Simulation summary

harmonic transition-state theory on rev-vdW-DF2 run on bond-breaking step that turns adsorbed Si₃H₈ into adsorbed SiH₃SiHSiH₃ plus hydrogen adatom on Co/Si-terminated CoSi₂(110) (remark: this method missed its lab check on barriers; an adsorbate has partly split; a lower path, on which other bonds change too, may exist; it probably has a faster way to split; only an estimate, as no saddle converged; a reactant or product has no intact minimum) finished: 300 °C reverse rate constant per site at unit coverages, log10(k/s⁻¹) = -5.6